a switching path (energies and Berry phases in r2SCAN+rVV10) run on PbHgI4 (P1) finished: theoretical polarization switching field = 1.5 MV/cm
DFT-r2SCAN run on MgB2S4 (I-4) finished: formation energy = -0.79 eV atom⁻¹
r2SCAN+rVV10 run on Ag2CdGeSe4 (I-4) finished: net spin moment = 0.00 μB/atom
the Bethe-Salpeter equation for an X-ray absorption spectrum (on r2SCAN's bands) run on NH4OF5 (Fmm2) finished: X-ray absorption cross section at the first maximum of the nitrogen K edge from the Bethe–Salpeter equation = 16.944 Mb